interstitial O defect in the near-interface region of a SiO₂/4H-SiC(112̄0) stack, 7.4 Å into 4H-SiC from interface 2, configuration with 1 C + 2 Si neighbours in the +2 state and 4 Si neighbours in the -2 state | r2SCAN (remark: one site in one model; a metastable level in HSE06; its depth differs with its charge; the same calculation in HSE06 missed its lab check) | defect level (-1/-2) above EV of 4H-SiC: 1.18 eV